Computed values

When monoclinic Pb2MgCdSn2Se6 (space group C2) is calculated with DFT-HSE06, the a-axis length is 7.315 Å, the cell length b is 12.61 Å, the length of lattice vector c is 7.318 Å, the density ρ is 6.642 g cm⁻³, the ⟨d_NN⟩ is 2.851 Å and the β (conventional cell) is 110.8 deg.